rMS-RPBEl predicts that AgAuTa4 [P1, #1] (remark: doubtful: it includes the strain energy of another functional's geometry) has an enthalpy of mixing ΔH_mix from the C2/m end members Ta2Au and Ta2Ag of -0.616 meV atom⁻¹.